Compound & Case & Functional & Remark & Molecular ΔE_ads (negative for binding) [eV] \\
\hline
bare Cu(111) & bis(cyclopentadienyl)dimethylhafnium adsorbed on a full inhibitor layer of pyridine (bound by pyridine → C5H4N* + ½ H2; 4.7 per nm²), less one molecule per cell,, 1.48 nm² cell & r2SCAN+rVV10 & not checked against measurements & -0.73 \\
bare W(110) & MoO2Cl2 adsorbed on a full inhibitor layer of aniline (bound by aniline → C6H6N* + ½ H2; 2.7 per nm²), 1.48 nm² cell & r2SCAN+rVV10 & not checked against measurements & -2.98 \\
amorphous SiO₂ with 4.1 OH/nm² & HfCl4 adsorbed on a full inhibitor layer of benzoic acid (bound by PhCOOH + OH* → C7H5O2* + H2O; 3.4 per nm²), cell footprint 1.45 nm² & r2SCAN+rVV10 & not checked against measurements; one patch of a glass that a learned potential made; the slab has a lower form & -1.02 \\
amorphous HfO₂ with 6.7 OH/nm² & trichloro(cyclopentadienyl)hafnium adsorbed on a full inhibitor layer of aniline (bound by aniline + OH* → C6H6N* + H2O; 4.2 per nm²), less one molecule per cell,, cell footprint 1.19 nm² & ωB97M-V//r2SCAN+rVV10 & not checked against measurements; one patch of a glass that a learned potential made & -0.95 \\